Simulation summary

RuPd₅Pt₃ intermetallic in Imm2, no. 44; PET-OMat-S (machine-learned potential); transverse elastic wave velocity in the polycrystal: 2.038 km/s; Debye temperature from elastic constants: 275.6 K